Simulation summary

formula & space group & case & method & remark & result & expt. \\
\hline
Ge4 Ir3 La2 Mn3 & P2/m & +1.5% biaxial strain in the (001) plane & DFT (PBEsol) & doubtful & energy relative to the unstrained cell 6.012 meV/atom & - \\
calcium titanium oxide & Pm-3m & on the lattice of SrTiO3 & PET-MAD-S 1.6 (machine-learned potential) & - & longitudinal speed of sound in a polycrystal 8.759 km/s; transverse speed of sound in a polycrystal 5.162 km/s; elastic Debye temperature 745.6 K & CaTiO3 (perovskite, Pnma): longitudinal speed of sound 8.84 km/s (isotropic aggregate value), transverse speed of sound 5.07 km/s (isotropic aggregate); unstrained CaTiO3 (Pnma): Debye temperature 750 K (calorimetric, from low-temperature heat capacity) \\